formula	space group	theory	remark	enthalpy of formation [eV atom⁻¹]
orthorhombic NiTiSc	Pnma	r²SCAN	-	-0.37
Mg4Ag4BiSb3	I4mm	WC	doubtful: it includes the strain energy of another functional's geometry	-0.20